Computed values

formula; space group; method; remark; formation energy [eV/atom]
triclinic C4H10Te; No. 1; PET-OMat-S+D3(BJ) (machine-learned potential); -; -0.14
PtNiAl2; I-4m2; SevenNet-0 (machine-learned potential); -; -0.78
tetragonal V2ZrCo3; No. 123; MACE-MPA-0 (machine-learned potential); -; -0.13
Hf2TiS4Se2; P-3m1; rev-vdW-DF2; -; -1.53
rhombohedral AgCuBr6; No. 148; vdW-DF3-opt2; -; -0.34
tetragonal MgZnSn2Sb4; No. 82; AM05; doubtful: it includes the strain energy of another functional's geometry; -0.06
hexagonal YRu; No. 194; HSE06; -; -0.37
tetragonal CoNi12Ga3; No. 123; MACE-MPA-0 (machine-learned potential); -; -0.21